Computed values

zirconium trichloride (space group P6_3/mcm, #193) was studied in DFT-r2SCAN (remark: in its own antiferromagnetic order), where its magnetic moment equals 0.0 μB/atom.
YIrAsO (space group P4/nmm, #129) was studied in DFT-r2SCAN, where its field gradient Vzz (Ir) equals 6.48 ×10²¹ V/m², its field gradient's asymmetry (Ir) equals 0.00, its quadrupole coupling size (Ir) equals 128 MHz and its highest NQR line (Ir) equals 64.0 MHz.
NiIr intermetallic (space group P4/nmm, #129) was studied in r2SCAN + spin-orbit coupling, where its magnetic anisotropy constant equals 2.75 MJ/m³ and its magnetic anisotropy energy equals 0.43 meV per magnetic atom.
Within r2SCAN with HSE06 band edges, the S_{F} defect in BaGaF5 (barium gallium fluoride) (space group P2_12_12_1, #19) (4a (0.02, 0.86, 0.0)) (remark: further charges may be stable) is found to have an emission width at 300 K (electron capture at charge 0) of 0.73 eV.
Within r2SCAN + spin-orbit coupling, Sr3Ag2Sc2O5S2 (space group I4/mmm) is found to have a undoped Seebeck coefficient (900 K) of -450 μV/K.
Within HSE06 + spin-orbit coupling, holes in CaZnOS (space group P63mc) is found to have a Seebeck coefficient at 600 K (doping 1e+18 per cm³) of 657 μV/K, a Seebeck coefficient at 600 K (doping 1e+19 per cm³) of 459 μV/K, a Seebeck coefficient at 600 K (doping 1e+20 per cm³) of 268 μV/K and a Seebeck coefficient at 600 K (doping 1e+21 per cm³) of 105 μV/K.
Within DFT-r2SCAN, LaSeS (space group P4/nmm, #129) is found to have a daylight through a 10 nm film of 75 %.
Within DFT-r2SCAN, Sc3Se (space group Cmcm) is found to have a Neel temperature of 45 K, a mean field temperature of 78 K, a Curie Weiss temperature of 63 K and a magnon bandwidth of 85 meV.
Within r2SCAN with HSE06 band edges, the Cl_{O} defect in tetragonal lanthanum oxyfluoride (space group P4/nmm, #129) (at the chemical potential limit most favorable to the defect) is found to have a formation energy with Fermi level in mid gap of 0.71 eV.
Si on V's site in AgZnVO4 (space group I-4) (in equilibrium with the phases into which the crystal would decompose) was studied in r2SCAN with HSE06 band edges (remark: further charges may be stable), where its formation energy with Fermi level in mid gap equals 0.77 eV.
CaAuCd intermetallic (space group Pnma, #62) was studied in DFT-r2SCAN, where its field gradient Vzz (Au) equals 19.5 ×10²¹ V/m² and its field gradient's asymmetry (Au) equals 0.95.
A neutral Ti vacancy in TiSnO4 (space group Cm) (site 2a at 0 0 0, Ti-rich) was studied in DFT-r2SCAN, where its formation energy equals 14.6 eV.
La3IrAu2 intermetallic (space group C2/m, #12) was studied in DFT-r2SCAN, where its field gradient Vzz (Ir) equals -6.18 ×10²¹ V/m², its field gradient's asymmetry (Ir) equals 0.13, its quadrupole coupling size (Ir) equals 122 MHz and its highest NQR line (Ir) equals 61.2 MHz.
Amm2 BaTiO3(100) on Cmc21 SrBi2Ta2O9(100) was studied in r2SCAN+rVV10 with HSE06 band edges, where its valence offset (film less substrate) equals -0.06 eV and its conduction offset (film less substrate) equals -0.29 eV.
Within DFT-r2SCAN, the (1 1 0) surface plane of YIrO5 (yttrium iridium oxide) (space group C2/c, #15) (terminated by half a layer of O over O and O and, on the other side, terminated by half a layer of O over O, O and Y) is found to have a mean surface energy of 0.87 J/m² and a mean tensile surface stress averaged over directions of -0.4 N/m.
Within DFT-r2SCAN, Ag2HgIrF8 (space group P2/m) is found to have a sizes of spin moments (with spin-orbit coupling, Ir) of 0.03 μB.
Sc4Pt2Ag3 intermetallic (space group P-3m1, #164) was studied in DFT-r2SCAN, where its field gradient Vzz (Pt) equals 5.04 ×10²¹ V/m² and its field gradient's asymmetry (Pt) equals 0.00.
Within DFT-r2SCAN, CuGa2AsS2 (space group I-4m2, #119) is found to have a rms displacement at 298 K (Cu, c) of 0.124 Å, a rms displacement at 298 K (Cu, perpendicular to c) of 0.121 Å, a rms displacement at 298 K (Ga, c) of 0.095 Å, a rms displacement at 298 K (Ga, perpendicular to c) of 0.093 Å, a rms displacement at 298 K (As, c) of 0.088 Å and a rms displacement at 298 K (As, perpendicular to c) of 0.089 Å.
Within DFT-r2SCAN, LaYCo intermetallic (space group Immm, #71) is found to have a nearest neighbours (Co–Co) of 2.39 Å, a nearest neighbours (La–Co) of 2.75 Å and a nearest neighbours (Y–Co) of 2.83 Å.
Within DFT-r2SCAN, RhPtIn intermetallic (space group P6_3/mmc, #194) is found to have a field gradient Vzz (Pt) of -4.68 ×10²¹ V/m² and a field gradient's asymmetry (Pt) of 0.00.
Within DFT-r2SCAN, VNi4Al3 intermetallic (space group P4/mmm, #123) (remark: The state that began with all its spins parallel has lost its moments, and lies 3.5 meV per spin above this order in r2SCAN, which is far less than parallel spins do in the model. So its spins don't follow the model, and none of these values can be relied on) is found to have a fastest magnon speed of 31 km/s.
La3PdAu2Hg2In (space group Amm2) was studied in DFT-r2SCAN, where its field gradient's asymmetry (Pd) equals 0.03, its field gradient Vzz (Au) equals 29.4 ×10²¹ V/m² and its field gradient's asymmetry (Au) equals 0.36.
Within r2SCAN+U with HSE06's shift, amorphous silicon lanthanum aluminum oxynitride (La/(Si+La+Al) = 0.12, Al/(Si+La+Al) = 0.06, N/(N+O) = 0.48) (remark: a learned potential made the glass) is found to have a computed Tauc gap of 4.901 eV and a refractive index at 633 nm of 1.840.
La3Y (space group P-6m2) was studied in DFT-r2SCAN, where its field gradient Vzz (Y) equals 2.53 ×10²¹ V/m² and its field gradient's asymmetry (Y) equals 0.12.
La5SnBi2 intermetallic (space group Pbam, #55) was studied in r2SCAN+rVV10, where its mean Bader basin volume (La) equals 28.4 Å³, its mean Bader basin volume (Sn) equals 44.0 Å³ and its mean Bader basin volume (Bi) equals 44.7 Å³.
The Ga_{La} defect in La2GaN3 (lanthanum gallium nitride) (space group C2/c, #15) (8f site at (0.24, 0.21, 0.85)) was studied in r2SCAN with HSE06 band edges, where its transition level above valence band (0/-1) equals 2.03 eV, its transition level below conduction band (0/-1) equals 0.60 eV, its transition level above valence band (-1/-2) equals 2.08 eV and its transition level below conduction band (-1/-2) equals 0.55 eV.
Within r2SCAN + spin-orbit coupling, ScFe2RuC (scandium iron ruthenium carbide) (space group P4/mmm, #123) is found to have an orbital moments (spins along c, Fe) of 0.049 μB.
BaCaLa2Pt intermetallic (space group P4/mmm, #123) was studied in DFT-r2SCAN, where its field gradient's asymmetry (La) equals 0.23.
La2PtAuZn4 intermetallic (space group Amm2, #38) was studied in DFT-r2SCAN, where its field gradient Vzz (Pt) equals 37.0 ×10²¹ V/m², its field gradient's asymmetry (Pt) equals 0.06, its field gradient Vzz (Au) equals 31.4 ×10²¹ V/m², its field gradient's asymmetry (Au) equals 0.25, its quadrupole coupling size (Au) equals 416 MHz and its highest NQR line (Au) equals 210 MHz.
Within r2SCAN + spin-orbit coupling, LaMnRuAs2 (lanthanum manganese ruthenium arsenide) (space group I-4m2, #119) is found to have an orbital moments (spins along b, Mn) of 0.027 μB, an orbital moments (spins along [1 0 0.06], Mn) of 0.031 μB, an orbital moments (spins along [1 0 0.06], Ru) of -0.002 μB and an orbital moments (spins along [1 0 0.06], As) of 0.003 μB.
Zr2MnCu intermetallic (space group P4/mmm, #123) was studied in DFT-r2SCAN, where its universal anisotropy index equals 1.1.
Ba3AlO4 (space group Pnma) was studied in DFT-r2SCAN, where its volume equals 20 Å³/atom.